Relaxed structures from a DFT study of these cases:
- a 2-atom Ru cluster on W(110), with half a layer of O in threefold hollows (2×1)
- a single Ru adatom on W(110), with half a layer of O in threefold hollows (2×1)
- a 3-atom Ru cluster on W(110), with half a layer of O in threefold hollows (2×1)

They can include metastable forms and reference structures, such as a clean host or a free molecule. Learned potentials proposed many of the starting structures, and made any amorphous part.

A slab (O8RuW64), relaxed in r2SCAN+rVV10 with the first 32 atoms held:
73
Lattice="10.9511 0 0 -3.6504 10.3248 0 0 0 26.4" pbc="T T F"
W 0.913 1.291 2
W 3.65 1.291 2
W 6.388 1.291 2
W 9.126 1.291 2
W 0 3.872 2
W 2.738 3.872 2
W 5.476 3.872 2
W 8.213 3.872 2
W -0.913 6.453 2
W 1.825 6.453 2
W 4.563 6.453 2
W 7.301 6.453 2
W -1.825 9.034 2
W 0.913 9.034 2
W 3.65 9.034 2
W 6.388 9.034 2
W 0 0 4.235
W 2.738 0 4.235
W 5.476 0 4.235
W 8.213 0 4.235
W -0.913 2.581 4.235
W 1.825 2.581 4.235
W 4.563 2.581 4.235
W 7.301 2.581 4.235
W -1.825 5.162 4.235
W 0.913 5.162 4.235
W 3.65 5.162 4.235
W 6.388 5.162 4.235
W -2.738 7.744 4.235
W 0 7.744 4.235
W 2.738 7.744 4.235
W 5.476 7.744 4.235
W 0.908 1.296 6.484
W 3.644 1.296 6.489
W 6.377 1.308 6.513
W 9.11 1.302 6.472
W -0.018 3.891 6.488
W 2.726 3.882 6.475
W 5.482 3.905 6.478
W 8.212 3.882 6.465
W -0.919 6.456 6.503
W 1.805 6.471 6.465
W 4.547 6.467 6.499
W 7.286 6.464 6.45
W -1.837 9.021 6.455
W 3.623 9.05 6.489
W 6.361 9.035 6.46
W 0.882 9.051 6.481
W 10.904 0.015 8.584
W 1.827 2.553 8.642
W 8.115 7.821 8.642
W 5.382 0.102 8.745
W 7.27 2.613 8.684
W 9.982 2.619 8.727
W 4.48 2.688 8.723
W 0.94 5.124 8.716
W 6.407 5.166 8.704
W 9.042 5.202 8.658
W 3.577 5.267 8.67
W 0.005 7.707 8.716
W 5.479 7.721 8.71
W 2.635 7.878 8.661
W 4.548 10.322 8.732
W -0.943 10.303 8.77
O -0.493 6.043 9.844
O 9.685 0.914 9.886
O 6.854 0.972 9.893
O 0.506 3.484 9.883
O 5.954 3.57 9.887
O 4.978 6.079 9.866
O -1.433 8.596 9.874
O 4.107 8.64 9.879
Ru 3.642 1.309 10.496

A slab (O8RuW64), relaxed in RPBE with the first 32 atoms held:
73
Lattice="10.9511 0 0 -3.6504 10.3248 0 0 0 26.4" pbc="T T F"
W 0.913 1.291 2
W 3.65 1.291 2
W 6.388 1.291 2
W 9.126 1.291 2
W 0 3.872 2
W 2.738 3.872 2
W 5.476 3.872 2
W 8.213 3.872 2
W -0.913 6.453 2
W 1.825 6.453 2
W 4.563 6.453 2
W 7.301 6.453 2
W -1.825 9.034 2
W 0.913 9.034 2
W 3.65 9.034 2
W 6.388 9.034 2
W 0 0 4.235
W 2.738 0 4.235
W 5.476 0 4.235
W 8.213 0 4.235
W -0.913 2.581 4.235
W 1.825 2.581 4.235
W 4.563 2.581 4.235
W 7.301 2.581 4.235
W -1.825 5.162 4.235
W 0.913 5.162 4.235
W 3.65 5.162 4.235
W 6.388 5.162 4.235
W -2.738 7.744 4.235
W 0 7.744 4.235
W 2.738 7.744 4.235
W 5.476 7.744 4.235
W 0.906 1.297 6.524
W 3.641 1.299 6.539
W 9.109 1.304 6.518
W -0.018 3.89 6.535
W 2.724 3.885 6.52
W 5.48 3.902 6.526
W 8.21 3.882 6.511
W 1.802 6.473 6.509
W 4.546 6.467 6.545
W 7.284 6.465 6.492
W -1.838 9.024 6.502
W 6.359 9.037 6.503
W 0.881 9.053 6.528
W 3.623 9.051 6.536
W 6.375 1.307 6.564
W -0.92 6.457 6.553
W 10.901 0.019 8.664
W 1.817 2.56 8.726
W 9.036 5.206 8.744
W 8.108 7.821 8.722
W 2.63 7.883 8.744
W 8.19 0.008 8.822
W 5.374 0.108 8.842
W 7.263 2.617 8.774
W 9.978 2.621 8.815
W 4.474 2.696 8.814
W 0.926 5.131 8.803
W 6.395 5.173 8.789
W 3.569 5.276 8.752
W -0.01 7.718 8.806
W 5.466 7.73 8.795
W -0.954 10.316 8.857
O 9.697 0.91 10.013
O 6.851 0.973 10.023
O 0.507 3.483 10.01
O 5.963 3.58 10.016
O -0.497 6.049 9.975
O 4.973 6.084 9.991
O -1.454 8.607 10.001
O 4.101 8.645 10.006
Ru 3.624 1.32 10.627

A slab (O8RuW64), relaxed in PBEsol with the first 32 atoms held:
73
Lattice="10.9511 0 0 -3.6504 10.3248 0 0 0 26.4" pbc="T T F"
W 0.913 1.291 2
W 3.65 1.291 2
W 6.388 1.291 2
W 9.126 1.291 2
W 0 3.872 2
W 2.738 3.872 2
W 5.476 3.872 2
W 8.213 3.872 2
W -0.913 6.453 2
W 1.825 6.453 2
W 4.563 6.453 2
W 7.301 6.453 2
W -1.825 9.034 2
W 0.913 9.034 2
W 3.65 9.034 2
W 6.388 9.034 2
W 0 0 4.235
W 2.738 0 4.235
W 5.476 0 4.235
W 8.213 0 4.235
W -0.913 2.581 4.235
W 1.825 2.581 4.235
W 4.563 2.581 4.235
W 7.301 2.581 4.235
W -1.825 5.162 4.235
W 0.913 5.162 4.235
W 3.65 5.162 4.235
W 6.388 5.162 4.235
W -2.738 7.744 4.235
W 0 7.744 4.235
W 2.738 7.744 4.235
W 5.476 7.744 4.235
W 7.285 6.466 6.439
W -1.84 9.021 6.443
W 6.356 9.036 6.447
W 0.906 1.297 6.471
W 3.642 1.298 6.479
W 6.375 1.31 6.499
W 9.11 1.304 6.46
W -0.019 3.89 6.474
W 2.726 3.884 6.466
W 5.482 3.908 6.465
W 8.21 3.884 6.453
W -0.921 6.455 6.488
W 1.804 6.473 6.454
W 4.543 6.469 6.484
W 0.88 9.052 6.47
W 3.62 9.053 6.474
W 10.899 0.014 8.564
W 1.821 2.553 8.623
W 9.04 5.207 8.637
W 3.575 5.282 8.647
W 8.112 7.822 8.619
W 2.637 7.893 8.64
W 8.189 0.007 8.711
W 5.374 0.117 8.726
W 7.262 2.617 8.661
W 9.976 2.618 8.705
W 4.482 2.706 8.702
W 0.929 5.123 8.687
W 6.396 5.174 8.678
W -0.004 7.708 8.688
W 5.469 7.728 8.685
W -0.956 10.298 8.743
O -0.488 6.044 9.821
O 4.984 6.085 9.846
O -1.428 8.594 9.848
O 9.682 0.913 9.861
O 6.848 0.977 9.871
O 0.506 3.483 9.856
O 5.958 3.579 9.864
O 4.107 8.645 9.859
Ru 3.627 1.318 10.454

A slab (O8Ru2W64, net moment 0.9 μB), relaxed in r2SCAN+rVV10 with the first 32 atoms held:
74
Lattice="10.9511 0 0 -3.6504 10.3248 0 0 0 26.4" pbc="T T F"
W 0.913 1.291 2
W 3.65 1.291 2
W 6.388 1.291 2
W 9.126 1.291 2
W 0 3.872 2
W 2.738 3.872 2
W 5.476 3.872 2
W 8.213 3.872 2
W -0.913 6.453 2
W 1.825 6.453 2
W 4.563 6.453 2
W 7.301 6.453 2
W -1.825 9.034 2
W 0.913 9.034 2
W 3.65 9.034 2
W 6.388 9.034 2
W 0 0 4.235
W 2.738 0 4.235
W 5.476 0 4.235
W 8.213 0 4.235
W -0.913 2.581 4.235
W 1.825 2.581 4.235
W 4.563 2.581 4.235
W 7.301 2.581 4.235
W -1.825 5.162 4.235
W 0.913 5.162 4.235
W 3.65 5.162 4.235
W 6.388 5.162 4.235
W -2.738 7.744 4.235
W 0 7.744 4.235
W 2.738 7.744 4.235
W 5.476 7.744 4.235
W 7.285 6.449 6.434
W 0.909 1.289 6.479
W 3.652 1.293 6.49
W 6.393 1.323 6.481
W 9.117 1.304 6.463
W -0.004 3.874 6.493
W 2.73 3.878 6.485
W 5.482 3.908 6.477
W 8.221 3.876 6.452
W -0.928 6.438 6.474
W 1.79 6.474 6.484
W 4.536 6.478 6.499
W -1.828 9.005 6.473
W 6.372 9.038 6.462
W 0.89 9.052 6.515
W 3.623 9.06 6.493
W 9.037 5.205 8.629
W 7.272 10.323 8.591
W 8.227 0.003 8.725
W 1.853 2.516 8.675
W 7.295 2.627 8.666
W 10.001 2.58 8.724
W 4.521 2.713 8.714
W 0.939 5.092 8.721
W 6.415 5.174 8.693
W 3.567 5.285 8.676
W 5.463 7.705 8.694
W 8.108 7.775 8.652
W 2.625 7.895 8.745
W 5.442 0.163 8.752
W 0 7.655 8.791
W -0.966 10.294 8.767
O 9.689 0.906 9.903
O 6.933 1.023 9.891
O 0.511 3.447 9.884
O 5.977 3.582 9.881
O -0.503 5.986 9.864
O 4.983 6.073 9.87
O 4.135 8.639 9.897
O -2.421 9.308 9.869
Ru 3.621 1.409 10.516
Ru 0.845 9.053 10.5

A slab (O8Ru2W64), relaxed in RPBE with the first 32 atoms held:
74
Lattice="10.9511 0 0 -3.6504 10.3248 0 0 0 26.4" pbc="T T F"
W 0.913 1.291 2
W 3.65 1.291 2
W 6.388 1.291 2
W 9.126 1.291 2
W 0 3.872 2
W 2.738 3.872 2
W 5.476 3.872 2
W 8.213 3.872 2
W -0.913 6.453 2
W 1.825 6.453 2
W 4.563 6.453 2
W 7.301 6.453 2
W -1.825 9.034 2
W 0.913 9.034 2
W 3.65 9.034 2
W 6.388 9.034 2
W 0 0 4.235
W 2.738 0 4.235
W 5.476 0 4.235
W 8.213 0 4.235
W -0.913 2.581 4.235
W 1.825 2.581 4.235
W 4.563 2.581 4.235
W 7.301 2.581 4.235
W -1.825 5.162 4.235
W 0.913 5.162 4.235
W 3.65 5.162 4.235
W 6.388 5.162 4.235
W -2.738 7.744 4.235
W 0 7.744 4.235
W 2.738 7.744 4.235
W 5.476 7.744 4.235
W 0.911 1.288 6.522
W 3.651 1.296 6.545
W 6.39 1.321 6.532
W 9.116 1.306 6.509
W -0.004 3.873 6.54
W 2.728 3.882 6.531
W 5.481 3.906 6.522
W 8.22 3.876 6.496
W -0.928 6.44 6.521
W 1.788 6.476 6.531
W 4.535 6.479 6.544
W 7.283 6.451 6.474
W -1.829 9.009 6.521
W 6.368 9.039 6.504
W 3.622 9.061 6.541
W 0.888 9.051 6.57
W 10.918 0.001 8.671
W 9.035 5.207 8.712
W 8.104 7.775 8.731
W 8.22 0.015 8.818
W 1.85 2.513 8.763
W 7.29 2.632 8.755
W 9.996 2.582 8.811
W 4.515 2.732 8.799
W 0.926 5.089 8.808
W 6.405 5.183 8.775
W 3.561 5.298 8.759
W 5.451 7.716 8.776
W 2.625 7.907 8.843
W 5.428 0.177 8.858
W -0.008 7.658 8.883
W -0.969 10.291 8.868
O 9.697 0.908 10.031
O 6.93 1.034 10.022
O 0.513 3.439 10.013
O 5.99 3.595 10.007
O -0.513 5.985 9.993
O 4.984 6.08 9.994
O 4.141 8.651 10.03
O -2.442 9.3 9.997
Ru 3.6 1.448 10.634
Ru 0.849 9.026 10.629

A slab (O8Ru2W64), relaxed in PBEsol with the first 32 atoms held:
74
Lattice="10.9511 0 0 -3.6504 10.3248 0 0 0 26.4" pbc="T T F"
W 0.913 1.291 2
W 3.65 1.291 2
W 6.388 1.291 2
W 9.126 1.291 2
W 0 3.872 2
W 2.738 3.872 2
W 5.476 3.872 2
W 8.213 3.872 2
W -0.913 6.453 2
W 1.825 6.453 2
W 4.563 6.453 2
W 7.301 6.453 2
W -1.825 9.034 2
W 0.913 9.034 2
W 3.65 9.034 2
W 6.388 9.034 2
W 0 0 4.235
W 2.738 0 4.235
W 5.476 0 4.235
W 8.213 0 4.235
W -0.913 2.581 4.235
W 1.825 2.581 4.235
W 4.563 2.581 4.235
W 7.301 2.581 4.235
W -1.825 5.162 4.235
W 0.913 5.162 4.235
W 3.65 5.162 4.235
W 6.388 5.162 4.235
W -2.738 7.744 4.235
W 0 7.744 4.235
W 2.738 7.744 4.235
W 5.476 7.744 4.235
W 8.222 3.879 6.438
W 7.282 6.451 6.419
W 6.366 9.038 6.45
W 0.91 1.284 6.467
W 3.654 1.296 6.486
W 6.392 1.332 6.467
W 9.117 1.306 6.452
W -0.003 3.869 6.479
W 2.732 3.877 6.478
W 5.483 3.917 6.462
W -0.929 6.433 6.461
W 1.785 6.478 6.477
W 4.53 6.485 6.483
W -1.827 9.001 6.461
W 0.887 9.052 6.507
W 3.618 9.066 6.478
W 7.294 2.644 8.645
W 9.035 5.2 8.613
W 8.105 7.761 8.621
W 7.266 10.315 8.575
W 8.215 0.017 8.704
W 5.439 0.219 8.732
W 1.86 2.488 8.663
W 9.995 2.575 8.699
W 4.535 2.77 8.699
W 0.936 5.061 8.69
W 6.405 5.195 8.668
W 3.565 5.314 8.656
W 5.443 7.718 8.67
W 2.612 7.93 8.729
W -0.972 10.26 8.74
W -0.026 7.608 8.78
O -0.486 5.941 9.848
O -2.425 9.299 9.84
O 9.687 0.905 9.878
O 6.934 1.046 9.874
O 0.52 3.42 9.858
O 5.994 3.606 9.866
O 4.988 6.089 9.854
O 4.126 8.658 9.878
Ru 3.623 1.431 10.443
Ru 0.814 9.054 10.426
